Simulation summary

Q: What does HSE give for Se substituted for the threefold N of a dangling bond backed by two Si and one Al, near the interface of Si3N4 with the polar faces of Al0.25Ga0.75N (1.1 Å into the amorphous Si3N4 from interface 1, the metal face, (0001), of Al0.25Ga0.75N against Si3N4) (remark: one site in one model; shallow levels aren't counted; the defect moves or rebonds away from this site; the carrier is trapped on other atoms nearby)?
A: The stable charge with the Fermi level at the VBM of Al0.25Ga0.75N is 2 e and the stable charge with the Fermi level at the CBM of Al0.25Ga0.75N is 0.00 e.